At the r2SCAN+rVV10//rev-vdW-DF2 level, the reaction IrCp(CO)2* → Ir(CO)2* + (Cp)* on Ir(111) precovered with 1.9 (Cp) per nm² (periodic surface cell of 1.61 square nanometres) (remark: the same calculation in rev-vdW-DF2 missed its lab check on clean surfaces' barriers; the layer has a lower arrangement that the search missed) shows a TS energy vs. gas-phase reactant of -2.96 eV and a TS energy shift, covered minus clean surface, gas-referenced of 0.72 eV.